Computed values

r²SCAN gives the TiRe/O-terminated diamond(100) metal-semiconductor junction an interface energy of -4.53 J m-2.
r²SCAN+rVV10 with HSE06 band edges predicts that a SrAg5(0001) (P6/mmm) contact to Si(111) (Fd-3m) (remark: this method failed a lab check: a barrier's change between two metals on one substrate) has an Ec − EF at the interface of 0.67 eV and an EF − Ev at the interface of 0.45 eV.
r²SCAN+rVV10 gives Si3N4(0001) (P6_3/m) grown on CaF2(111) (Fm-3m) a work per unit area to separate the interface into two free surfaces of 1.99 J m-2, a shortest interfacial contact distance of 1.70 Å and an interface dipole of 2.20 eV.
r²SCAN+rVV10 with HSE06 band edges predicts that the CaSnO3(001) (Pnma)/InGaP2(100) (P-4m2) [zincblende (110)] interface has a valence band offset of CaSnO3 with respect to InGaP2 of -2.56 eV and a conduction band offset of CaSnO3 with respect to InGaP2 of -0.13 eV.
r²SCAN+rVV10 predicts that AgI(100) (F-43m) grown on Te(10-10) (P3_121) has a work per unit area to separate the interface into two free surfaces of 0.28 J m-2, a shortest interfacial contact distance of 2.76 Å and an interface dipole of 1.35 eV.
r²SCAN+rVV10 gives P-6m2 TaN(11-20) on Pnma SrZnO2(001) a shortest interfacial contact distance of 1.89 Å and an interface dipole of 1.44 eV.
r²SCAN with HSE06 band edges predicts that the ZrIr3/SiGe(100) metal-semiconductor junction (remark: this method failed its lab check) has an Ec − EF at the interface of 0.62 eV and an EF − Ev at the interface of 0.42 eV.
r²SCAN+rVV10 predicts that CoPt(001) (P4/mmm) grown on Na(100) (Im-3m) has a work per unit area to separate the interface into two free surfaces of 1.81 J m-2, a shortest interfacial contact distance of 2.82 Å and a contact potential difference Φ(CoPt) − Φ(Na) of 2.55 eV.
r²SCAN predicts that the GdSi/Si(100) metal-semiconductor junction, with Se segregated at the interface has an interface energy of 0.51 J m-2.
r²SCAN+rVV10 predicts that ZrO2(110) (P2_1/c) grown on Ti(10-10) (P6_3/mmc), which rearranged (remark: this method missed its lab check) has a static relative permittivity of the film normal to the interface of 21.4.
r²SCAN+rVV10 gives Co2FeAl(111) (Fm-3m) grown on La2O2S(0001) (P-3m1) (remark: this method failed a lab check: work of separation) a work per unit area to separate the interface into two free surfaces of 2.33 J m-2.
r²SCAN+rVV10 predicts that Co2FeSi(110) (Fm-3m) grown on Sc2Te3(001) (Fddd) has a shortest interfacial contact distance of 2.57 Å and an interface dipole of 0.23 eV.